Simulation summary

| crystal | system | functional | remark | result |
|---|---|---|---|---|
| CCHCHCHC(ads) → CCHCHCC(ads) + H(ads) on RuAl(110) with mixed Al/Ru termination | - | r2SCAN+rVV10//rev-vdW-DF2 | the same calculation in rev-vdW-DF2 missed its lab check; the slab's lower magnetic state isn't used | ETS − EIS, with the adsorbed reactant as initial state 1.18 eV |
| HCOOH* → HCO* + OH* on CO/Ir(111) (CO precoverage = 3.9 nm⁻²) | 1.03 nm² surface supercell | r2SCAN+rVV10//rev-vdW-DF2 | the same calculation in rev-vdW-DF2 missed its lab check on clean surfaces' barriers | ETS − EIS, with the adsorbed reactant as initial state 0.38 eV; reverse barrier height, Eb,rev, from products at infinite separation on the surface 0.21 eV; ΔΔE_TS (covered − clean, each vs. gas phase) 0.09 eV |